At the DFT-HSE06 level, V_O near the orthorhombic Hf0.5Zr0.5O2(100)/amorphous SiO2 interface (interface 1, depth 5.7 Å into a-SiO2, 2 silicon neighbors) (remark: one site in one model; a metastable level; includes a wider rearrangement of the stack; not converged with the cell's size; this method missed its lab check) shows a (+2/+1) charge transition level above the VBM of orthorhombic Hf0.5Zr0.5O2 of 3.38 eV, a transition level below conduction band of orthorhombic Hf0.5Zr0.5O2 (+2/+1) of 2.19 eV, an E(+2/+1) − EV, with EV of amorphous SiO2 of 3.81 eV, a separation between the amorphous SiO2 conduction-band edge and the +2/+1 trap level, EC − Et of 3.66 eV, a (+1/0) charge transition level above the VBM of orthorhombic Hf0.5Zr0.5O2 of 3.00 eV and a transition level below conduction band of orthorhombic Hf0.5Zr0.5O2 (+1/0) of 2.57 eV.